Simulation summary

Formula, Space group, System, Functional, Remark, Result
TiO2 in its rutile form, -, "(111) film, +2% epitaxial strain, C2 structure", r2SCAN+rVV10, not checked against measurements; functionals give different space groups, average Ti bond length 1.959 Å; minimum Ti bond distance d_min 1.875 Å; Ti effective coordination number 5.8; maximum atomic displacement of Ti relative to its ideal position 0.13 Å; maximum atomic displacement of O relative to its ideal position 0.02 Å
Ga2S3 analogue of monolayer α-In2Se3, -, "coherent single-domain switching under +1% biaxial strain, lattice vectors fixed", PBEsol in Quantum ESPRESSO on VASP's geometries, not checked against measurements, switching barrier 113.41 meV per 5-atom cell
manganese–tellurium neutral-atom pair in isolation, -, most stable electronic state found, scalar-relativistic r2SCAN, -, E(HOMO) at a distance of 2.2 Å -5.12 eV
Σ7 (321)[-111] symmetric tilt grain boundary in bcc V, -, -, LAK + Landauer transport, the same calculation in r2SCAN missed its lab check, resistance-area product 0.644 fΩ m²; R̄ 56.7 %; Landauer conductance per unit cross-sectional area 0.8815 ×10¹⁵ S/m²
Ge, Fd-3m, [110] compression with full transverse and shear relaxation, r2SCAN, -, transverse strain along [001] at 0.8% compressive strain 0.3 %; transverse strain along [001] at 2% compressive strain 0.7 %; transverse strain along [001] at 4% compressive strain 1.3 %; transverse strain along [001] at 6% compressive strain 1.9 %; transverse strain along [001] at 8% compressive strain 2.8 %; transverse strain along [001] at 10% compressive strain 3.5 %
AlN, -, "interstitial Cl atom, defects of charge +1 at 1×10²⁰ cm⁻³, no scattering by free electrons or holes, mean over crystal directions", HSE06 (partly with r2SCAN force constants) + T-matrix and Boltzmann transport, the same calculation in r2SCAN missed its lab check on dopants that give free carriers; the defect's scattering is probably a little low, kL (T = 200 K) 184 W/mK; kL (T = 400 K) 104 W/mK; kL (T = 600 K) 75.4 W/mK
crystalline Si3Ge (P-4m2) with 7.5×10²⁰ cm⁻³ of Al impurities at 2.08% Si-site occupancy, -, "ordered alloy, periodic array of neutral dopants, site beside 2 Si and 2 Ge, at the undoped r2SCAN lattice, site symmetry mm2, no spin-orbit coupling", HSE06 on r2SCAN geometries, "not checked against measurements; another form is close in energy, and other methods may prefer it", EV − EF (undoped host with the same number of holes in jellium) 0.295 eV
"H adsorbed on clean Si(100)-p(2×2) with tilted dimers, 5.1 atoms/nm²", -, "reaction H(g) → H(surface), 1.18 nm² surface cell", RPBE//r2SCAN+rVV10, r2SCAN+rVV10 missed its lab check on metals, mean ΔE_rxn from zero up to this coverage -3.15 eV
the gas-phase reaction IrH(PF3)4 → IrH(PF3)3 + PF3, -, -, PBE0-D3(BJ), not checked against measurements, "bond-breaking enthalpy at 298 K 176.8 kJ mol⁻¹; ΔrS(298 K, 1 bar) 202 J/(mol K)"
amorphous In-Ga-Zn oxide (In:Ga:Zn = 2:1:1), -, "Zn atom (neighbours O at 1.89, 1.94, 1.97 and 2.32 Å; nearest metal Zn at 3.21 Å; 1.89 Å from the defect) at an O vacancy (charge +2; the missing O was bonded to 1 In, 1 Ga and 2 Zn; nearest metals Zn at 1.9 Å, In at 2.4 Å, Zn at 2.8 Å, Ga at 2.8 Å and Ga at 3.6 Å)", LAK ΔSCF on r2SCAN geometries, "not checked against measurements; a learned potential made the glass; includes a lasting rearrangement of the glass; without the cell's charged background, about 0.2 eV higher per unit of positive charge", Zn 2p XPS binding energy shift vs. the mean over Zn atoms in the defect-free film 0.38 eV
Ga-Zn-O in the amorphous phase (Ga:Zn at. ratio 5:1), -, "Ga atom (neighbours O at 1.82, 1.84, 1.86 and 1.97 Å; nearest metal Ga at 3.08 Å; 4.47 Å from the defect) at an O vacancy holding one H (charge 0; as H on metal; the missing O was bonded to 3 Ga; nearest metals Ga at 1.8 Å, Ga at 2.0 Å, Ga at 2.1 Å, Ga at 3.2 Å and Ga at 3.4 Å)", r2SCAN, a learned potential made the glass; it may ionize in a larger cell; this form is never the stable one in HSE06, local s spin magnetization inside the PAW sphere 0.011 electrons; atomic p spin population (PAW sphere) 0.004 electrons; atomic d spin population ρd within the PAW radius 0.000 electrons
CH3CH2NHCH3(a) → CH3CHNHCH3(a) + H(a) on the Ru(0001) facet, -, -, RPBE//rev-vdW-DF2, not checked against measurements, reaction energy with each species adsorbed separately -0.11 eV
reaction Rh(acac)* → Rh* + acac* on Al/Rh-terminated RhAl(110), -, acac: acetylacetonate, rev-vdW-DF2, this method missed its lab check; an earlier saddle may be higher, Ea from the adsorbed reactant 1.08 eV
Se vacancy with added O near the interface of amorphous HfO2 on monolayer WSe2, -, "within 1L WSe2, 1.6 Å away from interface no. 1", HSE06+D3(BJ), one site in one model, "integrated spin density in charge state -2 0.00 μ_B; nearest-neighbor distance of the O atom, to W, charge state -2 2.1 Å; Q(O) from IAO analysis, charge state -2 -0.76 e"
TiSi, Pnma, "freestanding nanowire (growth direction [100], diameter 0.59 nm), longitudinal transport at 300 K, one 12-atom Ti6Si6 unit per period", RPBE on rescaled r2SCAN geometries, "not checked against measurements; partly reconstructed from the ideal cut; gapped, so only thermal carriers conduct and the value is very unsure", ballistic conductance Gb 0.107 G₀; ballistic Landauer conductance per cross-sectional area G/A 0.0298 ×10¹⁵ S/m²; ballistic G/A as a fraction of the bulk value 0.122; (σ/τ)/(σ/τ)_bulk at equal constant τ 0.0485
gas-phase reaction SeF2 → SeF + F, -, -, ωB97M(2)//PBE0-D3(BJ), -, bond-breaking enthalpy at 298 K 349.0 kJ mol⁻¹
"Br atom transfer from adsorbed SiH2Br to the Si-terminated NbSi2(10-12) surface, leaving SiH2*", -, -, rev-vdW-DF2, "this method missed its lab check; no saddle, as the path falls straight to the products", "forward barrier on the proposed reaction coordinate, measured from the adsorbed reactant 0.17 eV"
amorphous SiO2 with 4.1 OH/nm², -, "reaction O-H* + RuO4 → O-RuO3(OH)* at a full inhibitor layer of CF3COOH (bound by CF3COOH + OH* → C2O2F3* + H2O; 3.4 per nm²), in-plane cell area 1.45 nm², pressure of the gas 10 Pa", transition-state theory on HSE06-D3(BJ)//r2SCAN+rVV10, "not checked against measurements; one patch of a glass that a learned potential made; the product can fall back, so it assumes a further step that takes 1 s; the slab has a lower form; with estimated vibrations", "log10 of the net rate per site in s⁻¹ at 150 °C, for this reaction in the absence of competing ones -32.4; log10 of the net rate per site in s⁻¹ at 250 °C, for this reaction in the absence of competing ones -28.6; log10 of the net rate per site in s⁻¹ at 350 °C, for this reaction in the absence of competing ones -25.9"
NiAs-type CuSn, -, -, PBEsol, not checked against measurements, electron-phonon mass enhancement parameter λ 0.320; transport electron-phonon coupling constant λtr along a 0.317; transport electron-phonon coupling constant λtr along c 0.336; ω_log 11.2 meV
gas-phase dissociation Ir(iPr-amd)(CO)⁺ → Ir(CO)⁺ + iPr-amd, -, "iPr-amd: N,N'-diisopropylacetamidinato", ωB97M-V//ωB97X-D3(BJ), not checked against measurements, reaction energy for dissociation at 0 K 5.45 eV
W at the Mo site of a free-standing 2H-phase Janus MoSSe monolayer, -, -, HSE06, "such sites, shapes and spins missed their lab check", total magnetic moment (spin only) in charge state 0 0.0 μ_B; nearest-neighbour W–S distance in charge state 0 2.39 Å; Bader charge of the W atom in charge state 0 1.36 e
sp²-hybridized amorphous BN, -, "one Cl2 molecule, at the minimum-energy site of one simulation cell, centre 3.04 Å from the closest atom of the guest-free glass, closest contact Cl···B = 3.05 Å", r2SCAN on r2SCAN+rVV10 geometries, "not checked against measurements; the glass is a bond-switching model; for the intact gas, which may also react with the glass", "E_sol (vs. free gas, < 0 if bound) -0.03 eV"
"thermal ALD of Ir on Ir(211) from Ir(acetylacetonate)(CO)2, followed by H2O", -, "doses: 10 Pa for 2 s then 100 Pa for 10 s, with 5 s purges, acac: acetylacetonate", a mean-field microkinetic model on RPBE//rev-vdW-DF2 (worse than guessing on published processes), "this model missed its lab check; every site acts as a step edge in the model; the precursor already loosens a ligand as it lands; the model has no sink for the precursor's carbon, so any that stays limits growth; no growth of Ir, with solid C favoured; that may be false, as this functional puts deposition too far uphill", net Ir gain per ALD cycle at a substrate temperature of 100 °C 0.00 atoms/nm²
W, Im-3m, "CTB on (112), ε∥ = +2% (biaxial, in-plane, tension positive)", RPBE on r2SCAN geometries, not checked against measurements, fault energy per unit area 739 mJ/m²
BaF2, Fm-3m, "brittle cleavage parallel to the (110) crystallographic plane, fluorite phase, cleavage across a 2.19 Å interlayer gap, exposing barium and fluorine on each face", r2SCAN, -, cohesive stress at a rigid separation of 0.15 Å 4.28 GPa; cohesive stress at a rigid separation of 0.3 Å 6.52 GPa; cohesive stress at a rigid separation of 0.45 Å 7.42 GPa; cohesive stress at a rigid separation of 0.55 Å 7.54 GPa; cohesive stress at a rigid separation of 0.6 Å 7.51 GPa; cohesive stress at a rigid separation of 0.8 Å 6.93 GPa
reaction W(CO)2(NH3)(g) + e⁻ → W(CO)2⁻(g) + NH3⁺(g) + e⁻, -, -, PBE0-D3(BJ)//ωB97X-D3(BJ), not checked against measurements, thermodynamic energy threshold E_thr at 0 K 9.91 eV
Cu, Fm-3m, "Si-B pair (Si on Cu's site and interstitial B), 108-site supercell, 1.97 Å apart, sharing no host neighbours, B beside 5 Cu", RPBE on rescaled r2SCAN geometries, not checked against measurements; the lone B has another site of nearly the same energy, Eb (positive if bound) 0.023 eV
hydroxylated monoclinic HfO2(-111) slab carrying 2.3 bridging and 2.3 terminal OH groups per square nanometer, -, "band of the skeletal bend at CH bonded to two C (mixed with the skeletal bend at C bonded to two C and N; the 2nd highest in wavenumber of 3 such; 2 modes per cell) at the reacting site after the step OH* + aniline → NHPh* + H2O, cell area 1.3 nm²", r2SCAN+rVV10, not checked against measurements; the product may have lower forms, surface-normal component of the infrared intensity per cell 2.7 km/mol
SiH2Cl2(a) → SiH2Cl(a) + Cl(a) on the Mo(321) facet, -, -, r2SCAN+rVV10//rev-vdW-DF2, the same calculation in rev-vdW-DF2 missed its lab check; it probably has a faster way to split; the saddle is mainly another motion than the bond's breaking; further bonds break past the saddle, Ea from the adsorbed reactant 0.10 eV; TS energy vs. gas-phase reactant -0.87 eV
HfO2/SiO2 on Si(001), -, O atom (bonded to 1 Si at 1.56 Å and 1 Hf at 2.01 Å with an angle of 126°; 0.1 Å into the amorphous HfO2 from the SiO2/HfO2 interface nearest the channel's upper face) in a stack, HSE06 ΔSCF, atoms' shifts narrowly missed their lab check; one small model of the interface; includes this model's interface dipole, ΔEB(O 1s) relative to the average inside the amorphous SiO2 on the upper channel face -1.58 eV
polar orthorhombic (Pca21) Hf0.5Zr0.5O2 with Ce on 9.38% of the cation sites, -, "stress-free, one quasi-random Zr15Hf14Ce3O64 cell", LDA, -, lattice parameter a 5.222 Å; cell length b 5.038 Å; lattice constant c 5.061 Å
amorphous InGaZnO4 network, -, "reaction Ga-O + H2 → Ga-H + H-O of one molecule with one Ga-O bond, one scissile bond (1.89 Å, chosen for a low TS), attacked Ga center bound to 5 O, leaving-group O to 2 Ga and 1 Zn at 96° and 149° to the scissile bond", rev-vdW-DF2 on r2SCAN+rVV10 geometries, "barely checked against measurements; a learned potential made the glass; other bonds change too; probably about 0.2 eV too low, to judge by coupled cluster on molecules; the search is unsure in glasses with a metal; reducing the cations instead may be far more favourable; includes the molecule's move from another atom, where it may react more easily; the attacked bond doesn't fully break", reaction barrier measured from the molecule's most stable state beside the bond 0.10 eV